When a Si dangling bond (backed by three O) near the interface of SiO2 on Si0.75Ge0.25(001) strained to Si (3.6 Å into the amorphous SiO2 from interface 2, total charge 0, reaction: Si• + H2O → Si-OH + H) is calculated with RPBE + transition-state theory with a kT/h prefactor (remark: one path at one site in one model; the bonds that change differ from those named; the released atom ends up bonded, not free; more than one step, with one saddle converged; not checked against measurements), the common logarithm of the zero-point-corrected back-reaction rate in s⁻¹ at 125 °C is -6.4 and the common logarithm of the zero-point-corrected back-reaction rate in s⁻¹ at 400 °C is 1.7.
When V_O near the SiO2/Si0.5Ge0.5(001) interface, Si0.5Ge0.5 strained to Si (5.7 Å into the amorphous SiO2 from interface 1, total charge 0, reaction: Si-Si + a free H atom → Si• + H-Si, or a bridge of H) is calculated with RPBE + transition-state theory with a kT/h prefactor (remark: one path at one site in one model; not checked against measurements), the common logarithm of the zero-point-corrected back-reaction rate in s⁻¹ at 125 °C is 2.0 and the common logarithm of the zero-point-corrected back-reaction rate in s⁻¹ at 400 °C is 6.7.